SiH$_3$Cl/Si(100)-(2×1)-Cl (one Cl bonded to each dimer atom), adsorbed as the whole molecule, 0.85 per square nanometre
functional: RPBE-D3//r²SCAN+rVV10
remark: not checked against measurements
adsorption energy (negative if bound): -0.19 eV

HfO$_2$ (polar orthorhombic, Pca2_1) co-doped with Y on 6.25% and Ce on 3.12% of cation sites, with charge-compensating vacancies on 1.56% of the O sublattice, at zero stress, one Hf$_{29}$Y$_2$CeO$_{63}$ SQS realization, spatially uniform switching, roles of polar and spacer layers exchanged
functional: DFT (r2SCAN)
remark: not checked against measurements; another path to the same state is lower
switching barrier: 66.4 meV per formula unit